Within PBE+D3(BJ), Ag2PbSiO4 (space group Pmmm) is found to have a mean density of states in a window of roughly ±0.2 eV centred on E_F of 0.204 states/eV per atom.